## DyTmAg2Te4 (Cmm2)
r2SCAN+rVV10 results
remark: 4f levels left out
calculated bandgap energy: 1.0 eV

## C12H7NO3 (P-1)
r2SCAN+rVV10 shifted to the HSE06 gap results
index of refraction at 13° to the b-axis for a wavelength of 589 nm: 1.54
principal refractive index at 589 nm (27° from a): 2.09
principal refractive index at 589 nm (axis inclined 29° to c): 2.63